* NiCu, (001) film, about 8 Å thick ({10-11} on the underlying hexagonal axes): PBEsol work function Φ 4.47 eV
* Zn3Cu4Mg [P4/mmm], neutral Zn vacancy (site 2 of 3), 32-atom supercell, referenced to the pure elements: MACE-MPA-0 (machine-learned potential) formation energy 1.54 eV
* ZnIrY [Cmcm]: PBEsol lowest zone-center optical phonon frequency (negative if imaginary) 86.65 cm⁻¹
* Zn3Cd2Mg2O7 [R3m], neutral Cd vacancy (site 2 of 2), 42-atom supercell, referenced to the pure elements: PET-OMat-S (machine-learned potential) (remark: doubtful: the cell isn't fully relaxed) formation energy 4.32 eV
* Sc2SbBi [P63/mmc]: MACE-MPA-0 (machine-learned potential) Hill shear modulus 35.70 GPa, E_VRH 90.15 GPa, elastic tensor component C11 98.20 GPa, elastic tensor component C12 37.05 GPa, elastic tensor component C13 50.30 GPa, elastic tensor component C33 99.22 GPa
* YLaS2 [R-3m], neutral S vacancy, 28-atom supercell, referenced to the pure elements: MS0 (remark: doubtful: it includes the strain energy of another functional's geometry) formation energy 4.62 eV
* RuAsO4 [I41md], H substituting for O (next to 2 As and 1 Ru), 1 in 16: PBEsol N(E) within ~0.4 eV of E_F 0.400 states/eV per atom
* WUO4F4, free-standing 2D crystal: r²SCAN electron affinity (EA) 7.91 eV
* ZrNi2Si2 [I4/mmm]: HSEsol N(E) within ~0.4 eV of E_F 0.387 states/eV per atom
* TaRh [P2/m]: PBEsol (remark: without LO-TO splitting) highest phonon wavenumber at q = 0 (without LO–TO splitting) 199 cm⁻¹
* In3CoSc3Ge2 [P-62m], (10-10) surface, film 12.1 angstroms in thickness: r²SCAN average nearest-neighbor distance 2.703 Å, separation of the film's two opposite outermost atomic planes 10.48 Å, closest atom–atom distance 2.615 Å
* Cu4As4ClF19 [P1]: PBEsol+SOC (remark: not the ground state; doubtful: the moment doesn't fit the electron count, so bands are partly filled on this k-mesh) maximum site-projected spin moment 0.658 μB, maximum magnitude of the site-projected orbital moment 0.046 μB